Calculations on SrInAs [#62] (temp. 300 K) with r2SCAN+rVV10 yield a third- to second-order force ratio F3/F2 in percent at classical thermal displacements of 22, a four-phonon percentage of the total scattering rate of heat-carrying phonons of 10 and an off-diagonal contribution to lattice thermal conductivity in percent of 7.
Calculations on SrLaON [Pmma] (at 600 K) with DFT-r2SCAN yield a third- to second-order force ratio F3/F2 in percent at classical thermal displacements of 22, a four-phonon percentage of the total scattering rate of heat-carrying phonons of 12 and an off-diagonal contribution to lattice thermal conductivity in percent of 6.
With DFT-r2SCAN, we obtain for rock salt zirconium nitride (temp. 300 K) a third- to second-order force ratio F3/F2 in percent at classical thermal displacements of 14, a four-phonon percentage of the total scattering rate of heat-carrying phonons of 22 and an off-diagonal contribution to lattice thermal conductivity in percent of 0.00.
With DFT-r2SCAN, we obtain for TlSe-type KInS2 (temp. 300 K) a third- to second-order force ratio F3/F2 in percent at classical thermal displacements of 22, a four-phonon percentage of the total scattering rate of heat-carrying phonons of 15 and an off-diagonal contribution to lattice thermal conductivity in percent of 5.
Calculations on MgCdSeS [P3m1] (at 300 K) with r2SCAN+rVV10 yield a third- to second-order force ratio F3/F2 in percent at classical thermal displacements of 23, a four-phonon percentage of the total scattering rate of heat-carrying phonons of 21 and an off-diagonal contribution to lattice thermal conductivity in percent of 1.
Calculations on molybdenum dinitride [#187] (temp. 300 K) with DFT-r2SCAN yield a third- to second-order force ratio F3/F2 in percent at classical thermal displacements of 10, a four-phonon percentage of the total scattering rate of heat-carrying phonons of 1 and an off-diagonal contribution to lattice thermal conductivity in percent of 0.00.
Calculations on SrAg(SeO3)2 [#15] (temp. 600 K) with DFT-r2SCAN yield a third- to second-order force ratio F3/F2 in percent at classical thermal displacements of 24, a four-phonon percentage of the total scattering rate of heat-carrying phonons of 29 and an off-diagonal contribution to lattice thermal conductivity in percent of 33.
Calculations on CuInAl4S8 [#160] (temp. 600 K) with DFT-r2SCAN yield a third- to second-order force ratio F3/F2 in percent at classical thermal displacements of 24, a four-phonon percentage of the total scattering rate of heat-carrying phonons of 11 and an off-diagonal contribution to lattice thermal conductivity in percent of 19.
Calculations on AgMg2GaS4 [I-42m] (at 600 K) with DFT-r2SCAN yield a third- to second-order force ratio F3/F2 in percent at classical thermal displacements of 30, a four-phonon percentage of the total scattering rate of heat-carrying phonons of 34 and an off-diagonal contribution to lattice thermal conductivity in percent of 15.
Calculations on Zn3Ga2Se6 [#146] (temp. 300 K) with DFT-r2SCAN yield a third- to second-order force ratio F3/F2 in percent at classical thermal displacements of 19, a four-phonon percentage of the total scattering rate of heat-carrying phonons of 8 and an off-diagonal contribution to lattice thermal conductivity in percent of 2.
Calculations on CuCr4GeS8 [#216] (temp. 300 K) with DFT-r2SCAN yield a third- to second-order force ratio F3/F2 in percent at classical thermal displacements of 16, a four-phonon percentage of the total scattering rate of heat-carrying phonons of 5 and an off-diagonal contribution to lattice thermal conductivity in percent of 3.
With r2SCAN+U, we obtain for Zn3Mn9O16 [#115] (temp. 600 K) a third- to second-order force ratio F3/F2 in percent at classical thermal displacements of 23, a four-phonon percentage of the total scattering rate of heat-carrying phonons of 11 and an off-diagonal contribution to lattice thermal conductivity in percent of 11.
Calculations on stibnite Sb2S3 [Pnma] (at 300 K) with r2SCAN+rVV10 yield a third- to second-order force ratio F3/F2 in percent at classical thermal displacements of 17, a four-phonon percentage of the total scattering rate of heat-carrying phonons of 14 and an off-diagonal contribution to lattice thermal conductivity in percent of 20.
Calculations on cubic Cr3B7O13Br (temp. 300 K) with r2SCAN+U yield a third- to second-order force ratio F3/F2 in percent at classical thermal displacements of 10, a four-phonon percentage of the total scattering rate of heat-carrying phonons of 15 and an off-diagonal contribution to lattice thermal conductivity in percent of 19.
With DFT-r2SCAN, we obtain for BaTiIrO6 [#149] (temp. 600 K) a third- to second-order force ratio F3/F2 in percent at classical thermal displacements of 23, a four-phonon percentage of the total scattering rate of heat-carrying phonons of 17 and an off-diagonal contribution to lattice thermal conductivity in percent of 23.
Calculations on Ca5P8 [#12] (temp. 600 K) with DFT-r2SCAN yield a third- to second-order force ratio F3/F2 in percent at classical thermal displacements of 25, a four-phonon percentage of the total scattering rate of heat-carrying phonons of 14 and an off-diagonal contribution to lattice thermal conductivity in percent of 14.